Q: What does HSE06 give for the Mg$_{\mathrm{Zr}}$–Ta$_{\mathrm{Zr}}$ complex in monoclinic zirconia (space group P2$_1$/c) (charge -2, spin 1/2, about C1 symmetry, nucleus: Zr with 7 O at 2.07 to 2.26 Å, 3.47 Å from the atom with the most spin) (remark: hardly checked against measurements for such a metal; the isotropic part is numerically unsure by about 3 MHz; the isotropic part lacks core polarization)?
A: The isotropic ⁹¹Zr HFCC is -5.63 MHz.

Task: estimate the r²SCAN on HSE06 geometries result for the La$_{\mathrm{Hf}}$–N$_{\mathrm{O}}$ complex in ordered Hf$_{0.5}$Zr$_{0.5}$O$_2$ (space group Pc) (polar orthorhombic phase, Hf and Zr in alternate (001) planes, charge +1, spin 1/2, on the O site with 2 Hf and 2 Zr at a mean 2.19 Å, about C1 symmetry, nucleus: Zr with 7 O at 2.00 to 2.38 Å and 1 N at 2.15 Å, 2.15 Å from the atom with the most spin) (remark: this charge is never the stable one; the isotropic part is numerically unsure by about 3 MHz; the isotropic part lacks core polarization; in a test radical the isotropic part was over 25% off the all-electron value).
Answer: isotropic ⁹¹Zr HFCC 9.93 MHz

Task: estimate the r²SCAN on HSE06 geometries result for the La$_{\mathrm{Zr}}$–V$_{\mathrm{O}}$ complex in zircon (ZrSiO$_4$) (charge -2, spin 1/2, about Cs symmetry, nucleus: Zr with 7 O at 2.13 to 2.32 Å, with the most spin) (remark: hardly checked against measurements for such a metal; much of the isotropic part may be the PAW potential's error; the isotropic part is numerically unsure by about 3 MHz; the orbital term is left out, and may be large; the isotropic part lacks core polarization; in a test radical the isotropic part was over 25% off the all-electron value).
Answer: isotropic ⁹¹Zr HFCC -10.5 MHz